Calculated properties

When tetragonal Hf3Ru4Ta in P4/mmm is calculated with r²SCAN, the single-crystal elastic constant C11 is 361 GPa, the single-crystal elastic constant C12 is 161 GPa, the single-crystal elastic constant C13 is 144 GPa, the single-crystal elastic constant C33 is 378 GPa, the single-crystal elastic constant C44 is 87.2 GPa and the single-crystal elastic constant C66 is 87.6 GPa.

We ran r²SCAN+rVV10 on BaAuTe2 in I-42d and found that its single-crystal elastic constant C11 is 64.8 GPa, its single-crystal elastic constant C12 is 54.1 GPa, its single-crystal elastic constant C13 is 25.1 GPa, its single-crystal elastic constant C33 is 52.5 GPa, its single-crystal elastic constant C44 is 2.1 GPa and its single-crystal elastic constant C66 is 31.4 GPa.

When orthorhombic AuTm2 in Pnma is calculated with r²SCAN, the single-crystal elastic constant C11 is 97.1 GPa, the single-crystal elastic constant C12 is 50.3 GPa, the single-crystal elastic constant C13 is 60.7 GPa, the single-crystal elastic constant C22 is 123 GPa, the single-crystal elastic constant C23 is 57.8 GPa and the single-crystal elastic constant C33 is 128 GPa.

We ran r²SCAN+rVV10 on ZnIn3AsSe4 in P1 and found that its single-crystal elastic constant C44 is 16.4 GPa, its single-crystal elastic constant C55 is 28.7 GPa, its single-crystal elastic constant C66 is 29.5 GPa, its single-crystal elastic constant C14 is 0.1 GPa, its single-crystal elastic constant C15 is 0.2 GPa and its single-crystal elastic constant C16 is 0.1 GPa.

When monoclinic C2H4CdIN5 in P2_1/c is calculated with r²SCAN+rVV10, the single-crystal elastic constant C46 is -4.2 GPa.

When BiCrO4 in P2/c is calculated with r²SCAN+U+rVV10, the single-crystal elastic constant C11 is 98.0 GPa, the single-crystal elastic constant C12 is 59.6 GPa, the single-crystal elastic constant C13 is 54.9 GPa, the single-crystal elastic constant C22 is 85.3 GPa, the single-crystal elastic constant C23 is 50.5 GPa and the single-crystal elastic constant C33 is 158 GPa.

When monoclinic C10H7N5O2 in Cc is calculated with r²SCAN+rVV10, the single-crystal elastic constant C44 is 13.3 GPa, the single-crystal elastic constant C55 is 6.5 GPa, the single-crystal elastic constant C66 is 6.2 GPa, the single-crystal elastic constant C15 is 0.7 GPa, the single-crystal elastic constant C25 is 4.6 GPa and the single-crystal elastic constant C35 is 4.6 GPa.

When monoclinic N3ZnZr6 in P2_1/m is calculated with r²SCAN, the single-crystal elastic constant C44 is 86.9 GPa, the single-crystal elastic constant C55 is 72.5 GPa, the single-crystal elastic constant C66 is 78.4 GPa, the single-crystal elastic constant C15 is -5.1 GPa, the single-crystal elastic constant C25 is 15.4 GPa and the single-crystal elastic constant C35 is -15.1 GPa.

When monoclinic IrPdTe4 in P2/m is calculated with r²SCAN+rVV10, the single-crystal elastic constant C11 is 69.5 GPa, the single-crystal elastic constant C12 is 34.5 GPa, the single-crystal elastic constant C13 is 39.2 GPa, the single-crystal elastic constant C22 is 139 GPa, the single-crystal elastic constant C23 is 44.7 GPa and the single-crystal elastic constant C33 is 143 GPa.

When V8Pt in I4/mmm is calculated with r²SCAN, the single-crystal elastic constant C11 is 336 GPa, the single-crystal elastic constant C12 is 153 GPa, the single-crystal elastic constant C13 is 164 GPa, the single-crystal elastic constant C33 is 283 GPa, the single-crystal elastic constant C44 is 55.4 GPa and the single-crystal elastic constant C66 is 63.4 GPa.

We ran r²SCAN on TbCuW2O8 in P-1 and found that its single-crystal elastic constant C24 is 7.7 GPa, its single-crystal elastic constant C25 is 11.0 GPa, its single-crystal elastic constant C26 is -3.3 GPa, its single-crystal elastic constant C34 is -7.1 GPa, its single-crystal elastic constant C35 is 5.4 GPa and its single-crystal elastic constant C36 is 6.6 GPa.

We ran r²SCAN on tetragonal PbPd2Tm2 in P4/mbm and found that its single-crystal elastic constant C11 is 141 GPa, its single-crystal elastic constant C12 is 73.4 GPa, its single-crystal elastic constant C13 is 76.6 GPa, its single-crystal elastic constant C33 is 124 GPa, its single-crystal elastic constant C44 is 35.4 GPa and its single-crystal elastic constant C66 is 32.3 GPa.